PBEsol+SOC run on Cs2NiF5 [P4/mmm] finished: magnetic moment = 0.00 μB per atom
v2-sregTM run on Ba2RuZnO6 [Fm-3m], +1% uniaxial strain along [111] (remark: not the ground state) finished: magnetic moment = 0.20 μB per atom
v2-sregTM run on rhombohedral BaIrH6 [R-3m] finished: magnetic moment = 0.12 μB per atom
rVV10 run on rhombohedral RuAlCl6 [R-3m], -2% uniaxial strain along [0001] (remark: not the ground state) finished: magnetic moment = 0.00 μB per atom
HSE run on rhombohedral BaCrF6 [R-3] finished: magnetic moment = 0.25 μB per atom
r²SCAN run on Mn2SnS4 [Cmmm], +1.5% shear strain between [010] and [100] finished: magnetic moment = 0.00 μB per atom
r²SCAN run on tetragonal CrRh4 [I4/m], +1% uniaxial strain along [100] finished: magnetic moment = 0.34 μB per atom
DD-RSH-CAM run on MnSiO3 [R-3], on the lattice of MnGeO3 finished: magnetic moment = 0.00 μB per atom
DFT-LDA run on orthorhombic Ta2MnVPt4 [Cmmm] finished: magnetic moment = 0.28 μB per atom
r2SCAN+rVV10 run on cubic FeRhCoSi [F-43m], +1% uniaxial strain along [001] finished: magnetic moment = 1.40 μB per atom
AM05 run on NiCo [Pm-3m] finished: magnetic moment = 1.13 μB per atom; vs lab value: Co0.5Ni0.5 (alloy, fcc, Fm-3m): saturation moment per atom 1.173 μB (298 K)
r2SCAN+rVV10 run on rhombohedral FeNi2Te3 [R-3c] finished: magnetic moment = 0.40 μB per atom
r²SCAN run on cubic ordered Mn3In0.5Ga0.5C [Fm-3m], +2% uniaxial strain along [001] finished: magnetic moment = 1.98 μB per atom
HSE06+D3(BJ) run on monoclinic MgV2I6 [C2/m] finished: magnetic moment = 0.67 μB per atom
rVV10 run on monoclinic Ru2Co3 [C2/m] finished: magnetic moment = 0.83 μB per atom
GGA-PBEsol run on SrLaNi2N2 [P-4m2] finished: magnetic moment = 0.05 μB per atom
vdW-DF-cx run on trigonal VSi5C6 [P3m1] finished: magnetic moment = 0.06 μB per atom
r2SCAN+rVV10 run on VCu3 [I4/mmm], on the lattice of VNi3 finished: magnetic moment = 0.48 μB per atom
HSE run on rhombohedral PdRuF6 [R-3], +1% biaxial strain in the (0001) plane finished: magnetic moment = 0.50 μB per atom
MS0 run on tetragonal Pt3Ni2In [P4/mmm], on the lattice of Pt3Ni2Au finished: magnetic moment = 0.45 μB per atom
r2SCAN+D3(BJ)+SOC run on trigonal TiRe3S6Te2 [P3m1] finished: magnetic moment = 0.04 μB per atom
v2-sregTM run on L12 CrPt3 [Pm-3m] finished: magnetic moment = 0.69 μB per atom; vs lab value: saturation moment per atom 0.545 μB (Cu3Au type, 0 K, ordered state)
rev-vdW-DF2 run on TaMnPt2 [Fmmm] finished: magnetic moment = 0.70 μB per atom
GGA-PBEsol run on orthorhombic MnIr2 [Cmmm], +2.4% uniaxial strain along [010] finished: magnetic moment = 0.74 μB per atom